HgInGaTe4 [I-4] was studied in PBE, where its average electron effective mass equals 0.08 mₑ.

ordered Zn0.25Cd0.75Se [P-43m] was studied in PBEsol, where its average electron effective mass equals 0.06 mₑ.